1. Ca2PdIn8 (P4/mmm): GGA-PBEsol density of states within about 0.4 eV of the Fermi level 0.433 states/eV per atom, shear modulus (Hill average) 25.67 GPa, Young's modulus (Hill average) 66.18 GPa, elastic constant C11 84.18 GPa, elastic constant C12 32.96 GPa, elastic constant C13 38.78 GPa
2. Sc4Ge2O (I4/mmm): LDA (remark: doubtful: it includes the strain energy of another functional's geometry) formation energy -1.55 eV per atom
3. AcHO2 (P21/m), (100) surface, 4.3 Å film: r²SCAN surface energy 0.54 J/m²
4. Sc4GaAl3N8 (scandium gallium aluminum nitride) (Cm), neutral interstitial Ga (Ga_i), 32-atom cell: HSE calculated widest gap near the Fermi level 1.329 eV, calculated gap between filled and empty levels 0.000 eV
5. Ti3ZnC2 MAX phase, neutral Ti monovacancy (V_Ti) (6-fold site), 48-atom cell: r²SCAN mean outward shift of the defect site's first shell of neighbours 0.101 Å, largest shift of a host atom 0.104 Å
6. YPt2Ge (yttrium platinum germanide) (Pnma), substitutional In impurity at the Ge site (In_Ge), 1 in 8: r²SCAN density of states within about 0.4 eV of the Fermi level 0.328 states/eV per atom
7. Cu4Ga3AlO8 (copper gallium aluminum oxide) (P2/m), substitutional Ag impurity at the Cu site (Ag_Cu) (site 1 of 2), 1 in 8: r2SCAN+rVV10+SOC (remark: doubtful: it includes the strain energy of another functional's geometry) substitution energy 0.57 eV
8. NaAlSe2 (sodium aluminum selenide) (C2/m): r²SCAN lattice constant a 6.413 Å, lattice constant b 13.70 Å, lattice constant c 6.209 Å
9. Ag12SnGeS2O16 (I-4m2): GGA-PBEsol formation energy -0.74 eV per atom
10. Cr5Al intermetallic (Cmmm), substitutional Si impurity at the Al site (Si_Al), 1 in 4: vdW-DF2 (remark: doubtful: the moment doesn't fit the electron count, so bands are partly filled on this k-mesh) net spin moment of the cell 10.43 μB, largest spin moment on one atom 1.742 μB
11. TiTaO4 (Cmm2), Zr substituting for Ti (site 2 of 3), 1 in 6: r²SCAN lattice constant a 6.696 Å, lattice constant b 6.745 Å, lattice constant c 9.169 Å, mean distance from the doped site to its 6 nearest neighbours 2.093 Å, change in volume per atom 1.992 %
12. Cs2K2HgSb2 (cesium potassium mercury antimonide) (R-3m): GGA-PBEsol hole mass (harmonic mean over directions) 1.099 m_e, shear modulus (Hill average) 4.22 GPa, Young's modulus (Hill average) 11.32 GPa, elastic constant C11 18.61 GPa, elastic constant C12 6.61 GPa
13. Ba4Ta2O9 (barium tantalum oxide) (P6_3/m), substitutional Re impurity at the Ta site (Re_Ta), 1 in 4: r2SCAN+D3(BJ) net spin moment of the cell 2 μB, largest spin moment on one atom 0.960 μB
14. Co5Pt4 (I4/mmm), (110) surface, 11.1 Å film: MACE-MPA-0 (machine-learned potential) surface energy 1.83 J/m²
15. AcFBrI (R3m): r2SCAN+D3(BJ)+SOC mean electron effective mass 0.70 electron masses
16. BaMgAu intermetallic (P-6m2): r²SCAN density of states within about 0.4 eV of the Fermi level 0.735 states/eV per atom